Computed values

crystal & space group & system & method & result \\
\hline
ZnSiSb2 & P3m1 & - & PET-OMAD-S (machine-learned potential) & bulk elastic modulus 52 GPa \\
ZnSiO3 & Imm2, No. 44 & started as Cm & r²SCAN & relative energy E_rel (reference: Imm2 structure) 0.00 meV atom⁻¹ \\